First-principles data

Formula & System & Method & Remark & ¹⁷O quadrupole coupling C_Q (eQV_zz/h) [MHz] \\
\hline
low-density amorphous structure of InGaZnO$_{4}$ at 5.24 grams per cubic centimetre & O atom (bonded to 1 In and 3 Zn; 3.22 Å from the defect) at interstitial H (charge +1; as a hydroxyl; nearest metals In at 2.6 Å, In at 2.7 Å, In at 2.7 Å, Zn at 2.7 Å and Zn at 3.6 Å) & HSE06 on r2SCAN geometries & such values missed their lab check; a learned potential made the glass; the sign means little, as η is near 1 & 1.37 \\